Calculated properties

* HfTi2TaN4 in P4/mmm: r2SCAN meta-GGA shear modulus G 183 GPa, modulus of elasticity 458 GPa
* AsP₃ in R3: HSE06 hybrid DFT cell volume per atom 20.4 A^3/atom
* Be₄Au₃Pd in R3: phonons alone in r²SCAN, at 300 K electron λ_mfp (300 K, r2SCAN) 6.8 nm
* PbSe₄ in P2₁: DEVSIM and ngspice, from AMSET on HSE06's bands RO delay per stage 6.0 ps, ring oscillator energy per stage per cycle 2.60 fJ